Calculated properties

Q: What does transition-state theory on rev-vdW-DF2//r²SCAN+rVV10 give for the reaction F* + MoOCl4 → Cl* + MoOFCl3 on Al2O3 (amorphous, 7.2 surface F per nm²) (1.11 nm² supercell, gas pressure 10 Pa) (remark: this method missed its lab check on sticking probabilities; a lower path may exist; includes a rearrangement of the surface; one patch of a glass that a learned potential made; the slab has a lower form)?
A: The Arrhenius activation energy of the reaction from the adsorbed state (250 °C) is 1.06 eV and the log10 of the rate constant of the reaction from the adsorbed state in s⁻¹ (250 °C) is 1.5.

Task: estimate the transition-state theory on ωB97M-V//r²SCAN+rVV10 result for the reaction MoOF3* + H2 → MoHOF2* + HF on amorphous SiO2 with 4.1 OH per square nanometre, following O-H* + MoOF4 → O-MoOF3* + HF (1.45 nm² supercell, gas pressure 10 Pa) (remark: not checked against measurements; one patch of a glass that a learned potential made; the slab has a lower form).
Answer: Arrhenius activation energy of the reaction from the adsorbed state (250 °C) 1.82 eV, log10 of the rate constant of the reaction from the adsorbed state in s⁻¹ (250 °C) -7.9, log10 of the reverse rate constant in s⁻¹ (250 °C) 6.7 and log10 of the reaction probability per collision (250 °C) -20.0

Task: estimate the transition-state theory on HSE06-D3(BJ)//r²SCAN+rVV10 result for the reaction O-H* + MoO2Cl2 → O-MoO2Cl* + HCl at a full inhibitor layer of (dimethylamino)trimethylsilane (bound by SiMe3(NMe2) + H* → SiC3H9* + C2H7N; 2.0 per nm²), less one molecule per cell, on β-phase Si3N4(0001) covered by 6.0 OH and 6.0 NH per nm² (1.50 nm² supercell, gas pressure 10 Pa) (remark: not checked against measurements; the slab has a lower form; with estimated vibrations).
Answer: Arrhenius activation energy of the reaction from the adsorbed state (400 °C) 0.77 eV, log10 of the rate constant of the reaction from the adsorbed state in s⁻¹ (400 °C) 7.5, log10 of the reverse rate constant in s⁻¹ (400 °C) 10.1, Arrhenius activation energy of desorption of the gaseous product (400 °C) 0.24 eV, log10 of the rate constant of desorption of the gaseous product in s⁻¹ (400 °C) 13.0 and log10 of the reaction probability per collision (400 °C) -3.1

Task: estimate the transition-state theory on optB88-vdW//r²SCAN+rVV10 result for the reaction [C4H6O2]H* + RuO4 → [C4H6O2]ORuO2(OH)* at a full inhibitor layer of butanoic acid (bound by nPrCOOH → C4H7O2* + ½ H2; 6.1 per nm²) on bare Cu(111) (1.48 nm² cell, gas at 10 Pa) (remark: not checked against measurements; an unconfirmed saddle; the adsorbed precursor is ionized, so this holds only at about one per cell; with estimated vibrations).
Answer: Arrhenius activation energy of the reaction from the adsorbed state (250 °C) 1.19 eV and log10 of the rate constant of the reaction from the adsorbed state in s⁻¹ (250 °C) 0.1

Task: estimate the transition-state theory on rev-vdW-DF2//r²SCAN+rVV10 result for the reaction HfCl4 → HfCl3* + Cl* at a full inhibitor layer of pivalic acid (bound by tBuCOOH → C5H9O2* + ½ H2; 3.8 per nm²) on bare (0001) face of ruthenium (1.57 nm² supercell, gas pressure 10 Pa) (remark: not checked against measurements; from a constrained structure, not a true saddle; the top may be a constrained point on the way into the layer; with estimated vibrations).
Answer: Arrhenius activation energy of the reaction from the adsorbed state (250 °C) 0.40 eV, log10 of the rate constant of the reaction from the adsorbed state in s⁻¹ (250 °C) 8.2, log10 of the reverse rate constant in s⁻¹ (250 °C) 0.2 and log10 of the reaction probability per collision (250 °C) -5.6

Q: What does transition-state theory on r²SCAN+rVV10 give for the reaction Mo(PhEt)2 → C16H19Mo* + H* (by C-H scission; Mo(PhEt)2 = bis(ethylbenzene)molybdenum) at a full inhibitor layer of acetylacetone (enol) (bound by Hacac → C5H7O2* + ½ H2; 2.7 per nm²), less one molecule per cell, on bare (110) face of tungsten (1.48 nm² supercell, gas pressure 10 Pa) (remark: not checked against measurements; with estimated vibrations)?
A: The Arrhenius activation energy of the reaction from the adsorbed state (250 °C) is 0.03 eV, the log10 of the prefactor of the reaction from the adsorbed state in s⁻¹ (250 °C) is 13.1, the log10 of the rate constant of the reaction from the adsorbed state in s⁻¹ (250 °C) is 12.8, the log10 of the reverse rate constant in s⁻¹ (250 °C) is 2.4 and the log10 of the reaction probability per collision (250 °C) is 0.0.

Task: estimate the transition-state theory on r²SCAN+rVV10 result for the reaction [C2H3O2]* + Zr(NMe2)4 → NMe2* + [C2H3O2]Zr(NMe2)3* (Zr(NMe2)4 = tetrakis(dimethylamido)zirconium) at a full inhibitor layer of acetic acid (bound by AcOH → C2H3O2* + ½ H2; 5.6 per nm²) on clean TiN(100) (1.78 nm² supercell, gas pressure 10 Pa) (remark: not checked against measurements; a higher saddle may lie on the way; an unconfirmed saddle; its electronic state is in doubt; with estimated vibrations).
Answer: Arrhenius activation energy of the reaction from the adsorbed state (250 °C) 1.85 eV, log10 of the prefactor of the reaction from the adsorbed state in s⁻¹ (250 °C) 7.4, log10 of the rate constant of the reaction from the adsorbed state in s⁻¹ (250 °C) -10.4 and log10 of the forward rate per site in s⁻¹, ignoring the reverse reaction (250 °C) -21.0

Q: What does transition-state theory on optB88-vdW//r²SCAN+rVV10 give for the reaction O-H* + MoO2Cl2 → O-MoO2Cl* + HCl at a full inhibitor layer of trimethoxy(propyl)silane (bound by Si(nPr)(OMe)3 + H* → SiC5H13O2* + CH4O; 2.5 per nm²) on a-HfO2 (6.7 OH/nm²) (1.19 nm² supercell, gas pressure 10 Pa) (remark: not checked against measurements; from a constrained structure, not a true saddle; one patch of a glass that a learned potential made; with estimated vibrations)?
A: The Arrhenius activation energy of the reaction from the adsorbed state (400 °C) is 1.35 eV, the log10 of the rate constant of the reaction from the adsorbed state in s⁻¹ (400 °C) is 1.7 and the log10 of the reaction probability per collision (400 °C) is -12.0.

Task: estimate the transition-state theory on optB88-vdW//r²SCAN+rVV10 result for the reaction SiH3Me → SiH2Me* + H* (SiH3Me = methylsilane) on unpassivated, adsorbate-free p(2x2) Ge(100) with asymmetric surface dimers (1.28 nm² supercell, gas pressure 10 Pa) (remark: r2SCAN+rVV10 missed its lab check on sticking probabilities; a lower path may exist).
Answer: Arrhenius activation energy of the reaction from the adsorbed state (250 °C) 0.75 eV, log10 of the rate constant of the reaction from the adsorbed state in s⁻¹ (250 °C) 5.1, log10 of the reverse rate constant in s⁻¹ (250 °C) -2.3 and log10 of the forward rate per site in s⁻¹, ignoring the reverse reaction (250 °C) -2.0

Q: What does transition-state theory on HSE06-D3(BJ)//r²SCAN+rVV10 give for the reaction C3H9OSi* + H2O → C3H10OSi + OH* at a full inhibitor layer of (dimethylamino)trimethylsilane (bound by SiMe3(NMe2) + H* → SiC3H9* + C2H7N; 3.0 per nm²) on hydroxylated monoclinic ZrO2(-111), with 4.5 bridging OH per nm² (1.33 nm² cell, gas at 10 Pa) (remark: r2SCAN+rVV10 missed its lab check on layers' densities and losses; a higher saddle may lie on the way)?
A: The Arrhenius activation energy of the reaction from the adsorbed state (250 °C) is 0.85 eV, the log10 of the rate constant of the reaction from the adsorbed state in s⁻¹ (250 °C) is 4.0, the log10 of the reverse rate constant in s⁻¹ (250 °C) is 11.5 and the log10 of the reaction probability per collision (250 °C) is -6.6.

Q: What does transition-state theory on rev-vdW-DF2//r²SCAN+rVV10 give for the reaction O-H* + Ru(tmm)(CO)3 → O-Ru(CO)3(tmm·H)* (Ru(tmm)(CO)3 = tricarbonyl(trimethylenemethane)ruthenium) at a full inhibitor layer of acetylacetone (enol) (bound by Hacac + OH* → C5H7O2* + H2O; 3.1 per nm²), less one molecule per cell, on a-Ta2O5 (4.7 OH/nm²) (1.27 nm² supercell, gas pressure 10 Pa) (remark: not checked against measurements; one patch of a glass that a learned potential made; the slab has a lower form; with estimated vibrations)?
A: The Arrhenius activation energy of the reaction from the adsorbed state (250 °C) is 1.18 eV, the log10 of the rate constant of the reaction from the adsorbed state in s⁻¹ (250 °C) is 0.7, the log10 of the reverse rate constant in s⁻¹ (250 °C) is 6.1 and the log10 of the forward rate per site in s⁻¹, ignoring the reverse reaction (250 °C) is -6.3.

Task: estimate the transition-state theory on r²SCAN+rVV10 result for the reaction N-H* + RuCp2 → N-Ru(C5H5)* + CpH (RuCp2 = bis(cyclopentadienyl)ruthenium) on AlN(0001), with NH2 on three in four of the top Al atoms and NH3 on the rest (1.00 nm² cell, gas at 10 Pa) (remark: this method missed its lab check on sticking probabilities; the polar slab has an unscreened field).
Answer: Arrhenius activation energy of the reaction from the adsorbed state (250 °C) 3.46 eV, log10 of the prefactor of the reaction from the adsorbed state in s⁻¹ (250 °C) 12.8, log10 of the rate constant of the reaction from the adsorbed state in s⁻¹ (250 °C) -20.5, log10 of the reverse rate constant in s⁻¹ (250 °C) 12.7 and log10 of the reaction probability per collision (250 °C) -32.4

Q: What does transition-state theory on rev-vdW-DF2//r²SCAN+rVV10 give for the reaction hexyne → C6H9* + H* (by C-H scission; hexyne = 3-hexyne) on bare (111) face of platinum (1.07 nm² supercell, gas pressure 10 Pa) (remark: this method missed its lab check on sticking probabilities; its electronic state is in doubt)?
A: The Arrhenius activation energy of the reaction from the adsorbed state (250 °C) is 0.76 eV, the log10 of the rate constant of the reaction from the adsorbed state in s⁻¹ (250 °C) is 5.4, the log10 of the reverse rate constant in s⁻¹ (250 °C) is 5.6 and the log10 of the reaction probability per collision (250 °C) is 0.0.

Task: estimate the transition-state theory on rev-vdW-DF2//r²SCAN+rVV10 result for the reaction C2H5S* + H2 → C2H6S + H* at a full inhibitor layer of diethyl sulfide (bound by Et2S → C2H5S* + C2H5*; 2.6 per nm²) on bare Mo(110) (1.54 nm² cell, gas at 10 Pa) (remark: r2SCAN+rVV10 missed its lab check on layers' densities and losses; the reference surface relaxed to a lower form; the saddle may be that of another motion).
Answer: Arrhenius activation energy of the reaction from the adsorbed state (250 °C) 0.58 eV, log10 of the rate constant of the reaction from the adsorbed state in s⁻¹ (250 °C) 4.7 and log10 of the reaction probability per collision (250 °C) -15.7

Task: estimate the transition-state theory on rev-vdW-DF2//r²SCAN+rVV10 result for the reaction O-H* + Ru(dmbd)(CO)3 → O-Ru(CO)3(dmbd·H)* (Ru(dmbd)(CO)3 = tricarbonyl(2,3-dimethylbutadiene)ruthenium) on a-WO3 surface (4.1 OH nm⁻²) representing the native oxide of tungsten (1.46 nm² supercell, gas pressure 10 Pa) (remark: this method missed its lab check on sticking probabilities; a lower path may exist; one patch of a glass that a learned potential made).
Answer: Arrhenius activation energy of the reaction from the adsorbed state (250 °C) 0.64 eV, log10 of the rate constant of the reaction from the adsorbed state in s⁻¹ (250 °C) 6.6, log10 of the reverse rate constant in s⁻¹ (250 °C) 7.8 and log10 of the forward rate per site in s⁻¹, ignoring the reverse reaction (250 °C) -1.8

Task: estimate the transition-state theory on rev-vdW-DF2//r²SCAN+rVV10 result for the reaction Si-H* + Si2Cl6 → Si-Cl* + SiH(SiCl3)Cl2 on Si(100)-(2×1):H with one H per dimer atom (1.18 nm² supercell, gas pressure 10 Pa) (remark: this method missed its lab check on sticking probabilities).
Answer: Arrhenius activation energy of the reaction from the adsorbed state (250 °C) 1.35 eV, log10 of the rate constant of the reaction from the adsorbed state in s⁻¹ (250 °C) -0.3, log10 of the reverse rate constant in s⁻¹ (250 °C) 0.2 and log10 of the reaction probability per collision (250 °C) -14.1